Simulation summary

compound, space group, case, theory, remark, result
CaSn2P2, P63/mmc, -, r2SCAN+rVV10, has imaginary modes; without LO-TO splitting, highest phonon wavenumber at q = 0 (without LO–TO splitting) 332 cm-1
Nb4N5, "I4/m, #87", -, r²SCAN, -, TCR at room temperature 0.36 % per K; 77 K resistivity 23 μΩ·cm; 300 K resistivity of a 8 nm line along the most conductive of the three axes 86 μΩ·cm; electronic mean free path λ at room temperature weighted by contribution to the current 2.5 nm; Drude scattering time τ at room temperature 1.8 fs; electronic thermal conductivity from the Wiedemann–Franz law at room temperature 6.7 W/(m·K)
SrSnSe2, "Cm, #8", -, r2SCAN + spin-orbit coupling, "The undoped crystal's own electrons and holes change the coefficient by 10 μV/K or more up to 10¹⁸ per cm³ at 600 K and up to 10¹⁹ at 900 K, and the second set's often at heavier doping and lower temperature too. Those values hang on the gap, and on giving electrons and holes the same relaxation time. r2SCAN usually makes a gap too narrow. HSE06 gives these bands a gap of 0.62 eV", undoped Seebeck coefficient α at room temperature (scattering rate ∝ DOS) 279 uV/K; undoped Seebeck coefficient α at 600 K (scattering rate ∝ DOS) 150 uV/K; undoped Seebeck coefficient α at 900 K (scattering rate ∝ DOS) 84 uV/K
NiCoGaO4, "P4_122, #91", -, r2SCAN+U, -, O c-axis RMS displacement at 298 K 0.066 Å; root-mean-square displacement of oxygen perpendicular to the c axis at 298 K 0.065 Å
FeTa2S6, "Cm, #8", -, r2SCAN+rVV10 and r2SCAN, signs depend on the cell's orientation, piezoelectric strain coefficient d31 0.1 pC/N; piezoelectric strain coefficient d32 0.0 pC/N; piezoelectric strain coefficient d33 -1.7 pC/N; piezoelectric strain coefficient d35 0.1 pC/N
SrY2O4, "Cmcm, #63", negative charge carriers (e⁻), HSE06 + spin-orbit coupling, -, peak τ-scaled power factor σS²/τ at room temperature 4.1 ×10¹⁰ W/(m K² s); peak τ-scaled power factor σS²/τ at 600 K 11 ×10¹⁰ W/(m K² s); peak τ-scaled power factor σS²/τ at 900 K 20 ×10¹⁰ W/(m K² s)
Pd2In2O7, "Fd-3m, #227", -, r²SCAN, -, average on-site IFC (Pd) 629 N/m; average on-site IFC (In) 191 N/m; average on-site IFC (O) 245 N/m
CuU3O10, "P-1, #2", -, r2SCAN and HSE06, -, largest ω_LO among the polar modes 934 cm-1
KDy2Cl7, "P2_1/c, #14", at a temperature of 300 K, r2SCAN+rVV10, -, cubic-to-harmonic force ratio in percent at classical thermal displacements 20; percentage share of four-phonon interactions in the scattering of heat-conducting phonons 26; coherence contribution to lattice thermal conductivity in percent 51
MnIn(BF4)F2, "C2, #5", -, r2SCAN+U, has imaginary modes, phonon ω_min (imaginary modes negative) -20 cm-1; maximum phonon frequency 1113 cm-1; zone-center wavenumber ν_LO of the highest longitudinal mode 1106 cm-1
Ba3LaIrO6, "R-3c, #167", -, r2SCAN + spin-orbit coupling, "The holes are so heavy that they may hop rather than move in bands, which the calculation assumes", undoped Seebeck coefficient α at 900 K (scattering rate ∝ DOS) -1005 uV/K
CuMn(PO4)2, "P2_1/m, #11", -, r2SCAN+U, -, rms atomic displacement of copper per Cartesian direction at 298 K 0.085 Å; rms atomic displacement of manganese per Cartesian direction at 298 K 0.093 Å; rms atomic displacement of phosphorus per Cartesian direction at 298 K 0.078 Å; rms atomic displacement of oxygen per Cartesian direction at 298 K 0.103 Å